Calculated properties

## ferroelectric Pca2_1 ZrO2(001) film sandwiched between Ti-terminated TiN(111) electrodes under short-circuit conditions, 10-cation-layer film, NaCl-type TiN coherently strained to it, single domain, atomically abrupt interfaces, cubic fluorite as the polarization reference
LDA on r²SCAN+rVV10 geometries results
remark: not checked against measurements; a band edge is near the Fermi level in r2SCAN+rVV10, so carriers may spill into the film
internal electric field along the film normal (positive along the polarization): -2.4 MV/cm

## Sb_3 cluster on clean Si-Co-Si-trilayer-terminated CoSi2(111), minimum-energy configuration found, non-reacted with the surface
r²SCAN+rVV10 results
remark: this method missed its lab check
per-atom dissociation energy of the supported cluster into isolated adatoms: -0.17 eV
energy required to detach a single atom from the cluster onto the bare surface as an isolated adatom: 0.02 eV
energy released per atom on forming the adsorbed cluster from free gas-phase atoms (positive if exothermic): 3.84 eV

## bare C54-TiSi2(001), intact adsorbed ZnMe2, coverage 0.64 per nm²
r²SCAN on r²SCAN+rVV10 geometries results
remark: the thin slab distorts; the surface is metastable, as it has a lower form
electron work function (EWF) with adsorbate: 3.71 eV

## gas-phase protolysis Ni(EtCp)2 + HI → Ni(EtCp)I + EtCpH, EtCpH: 1-ethylcyclopentadiene
ωB97M-V//ωB97X-D3(BJ) results
remark: this method missed its lab check on transition metals' reaction enthalpies
heat of reaction ΔH at 298 K: -13.2 kJ mol⁻¹
molar Gibbs energy change on reaction at 100 °C and a pressure of 1 bar: -31.9 kJ mol⁻¹
molar Gibbs energy change on reaction at 200 °C and a pressure of 1 bar: -36.6 kJ mol⁻¹
molar Gibbs energy change on reaction at 300 °C and a pressure of 1 bar: -41.2 kJ mol⁻¹
molar Gibbs energy change on reaction at 400 °C and a pressure of 1 bar: -45.6 kJ mol⁻¹

## TaP in I41md, free-standing 2.05 nm diameter [100] nanowire, 70 atoms per repeat, as Ta35P35
PBEsol on rescaled r²SCAN geometries results
remark: not checked against measurements; partly reconstructed from the ideal cut
formation energy per atom relative to the parent bulk crystal at 0 K: 0.524 eV atom⁻¹
excess energy per unit nominal surface area at 0 K: 2.77 J/m^2

## (101)-oriented alpha-cristobalite SiO2 with a silanol number of 4.9 OH/nm2 (all single silanols), reaction O-AlBr2* + H2O → O-AlBr(OH)* + HBr (co-reactant's ligand exchange; following O-H* + AlBr3 → O-AlBr2* + HBr; the grafted Al is bonded to one O and one OH of the surface), cell area 1.63 nm²
HSE06-D3(BJ)//r²SCAN+rVV10 results
remark: the saddle covers only part of the step
theoretical thin-slab band gap including surface states at the transition state: 5.56 eV

## MgZnO2(Pmc21):Ce_Mg 6.25%, 1.3×10²¹ cm⁻³, periodically doped ordered alloy, neutral impurities, r2SCAN cell parameters from before doping, excluding SOC
HSE06 on r²SCAN geometries results
remark: not checked against measurements; unreliable, as the coarse k-mesh may polarize the carriers falsely
VBM exchange splitting ΔE_ex (minority − majority): -0.001 eV
conduction band edge spin splitting (minority minus majority): 0.021 eV

## amorphous In-Ga-Zn oxide (In:Ga:Zn = 3:1:1), O atom (bonded to 3 In; 2.69 Å from the defect) at interstitial H (charge -1; as H on metal; nearest metals Zn at 1.9 Å, In at 1.9 Å, In at 2.1 Å, In at 3.1 Å and In at 3.2 Å)
r2SCAN results
remark: such values missed their lab check; a learned potential made the glass; usually not the lowest form at this charge; includes a lasting rearrangement of the glass
C_Q(¹⁷O): 3.90 MHz
quadrupolar asymmetry parameter η_Q: 0.54

## Al impurity at the coincidence-matched Rh(111)/bilayer-graphene heterointerface, interfacial area of 0.81 nm² per solute, 13:16 surface-cell matching, rotated 13.9°, strains of -1.6% and -1.6% applied to the graphene
r²SCAN+rVV10 results
remark: not checked against measurements; an idealized interface, with no sites tried inside the graphene; the host has moments that may be an artifact
E_seg^FS, solute from a bulk substitutional site in Rh to the Rh fracture surface (negative = binding): -0.31 eV

## magnesium aluminum oxide spinel in Fd-3m, No. 227, rhodium at the magnesium position
DD-RSH-CAM results
full width at half maximum of the emission band at 300 K for electron capture at charge +1: 0.78 eV

## La2Si2O7 in the amorphous state, reaction Si-O + H2 → Si-H + H-O of one molecule with one Si-O bond, averaged over 3 representative bonds
rev-vdW-DF2 on r²SCAN+rVV10 geometries results
remark: barely checked against measurements; a learned potential made the glass; probably about 0.2 eV too low, to judge by coupled cluster on molecules; the search is unsure in glasses with a metal; at some sites the attacked bond doesn't fully break; includes the molecule's move from another atom, where it may react more easily
activation energy relative to the molecule's lowest-energy state next to the bond: 1.96 eV

## an adatom of Au on free-standing monolayer WS2 (2H) under 2% biaxial tension
HSE06 results
remark: not checked against measurements
binding energy of the free neutral atom to the sheet (positive if bound): 0.39 eV

## diamond cubic elemental silicon in Fd-3m, No. 227, substitutional chlorine, charge 0, spin 1/2, about C1 symmetry, nucleus: Si with 4 Si at 2.35 to 2.36 Å, 6.81 Å from the atom with the most spin
PBEsol on HSE06 geometries results
remark: may be spin-contaminated
∫(ρ↑ − ρ↓) dV over the atom's Voronoi cell: -0.001 electrons

## non-crystalline In–Ga–Zn oxide with [In]:[Ga]:[Zn] = 3:1:2, Ga atom (neighbours O at 1.82, 1.84, 1.85 and 1.88 Å; nearest metal Zn at 2.98 Å; 4.24 Å from the defect) at an O vacancy with one H 2.7 Å away (charge 0; as H on metal; the missing O was bonded to 1 In, 1 Ga and 2 Zn; the metals nearest to the vacant site are Ga at 1.7 Å, In at 2.0 Å, Zn at 2.8 Å, Zn at 3.0 Å and Zn at 3.0 Å)
LAK on r²SCAN geometries results
remark: a learned potential made the glass; it may ionize in a larger cell; this form is never the stable one in HSE06
l = 0 component of the spin population in the atom's PAW augmentation sphere: 0.002 electrons
spin-up minus spin-down p occupancy of the atom's PAW sphere: 0.001 electrons
atomic d spin population ρ_d within the PAW radius: 0.001 electrons

## N_2O≡Si• dangling bond with added Br, near the Si4O5N2/Si(001) interface, d_int = 4.1 Å (in a-Si4O5N2, from interface #1)
HISS results
remark: one site in one model; the site was built around H, so may be tight; a lower structure may be missing; not checked against measurements
binding energy E_b referenced to an isolated Br atom, positive for a bound state, with the defect charge unchanged at 0: 1.39 eV
energy required to remove Br as a free atom with E_F at the top of the Si valence band: 1.34 eV
Br binding energy with respect to the isolated atom, Fermi energy at the centre of the Si band gap (positive if binding is favourable): 1.39 eV
energy gained on binding a free bromine atom when the Fermi level lies at the conduction band minimum of silicon: 1.39 eV

## (-201) surface of θ (C2/m) Al2O3, Δμ(H2O) of -1.5 eV w.r.t. an isolated water molecule at 0 K, minimum-energy termination located
r²SCAN+rVV10 results
remark: not checked against measurements
H2O surface density: 4.9 H2O per nm²